r2SCAN+rVV10 predicts that Li2ZrCl6 (P-31m) has a bulk elastic modulus of 18 GPa.

r2SCAN+rVV10 gives Y6WO12 (R-3) a bulk elastic modulus of 160 GPa.